crystal, space group, method, formation energy from the elements [eV per atom]
CaAuZnAl2, Imm2, r2SCAN meta-GGA, -0.48
Ba2Pd3CuSn4, P-4m2, r2SCAN meta-GGA, -0.65
PdAu₁₄In, "Amm2, No. 38", r2SCAN meta-GGA, -0.07
Sc₄CBr₄Cl, "C2/m, No. 12", r2SCAN+rVV10, -1.70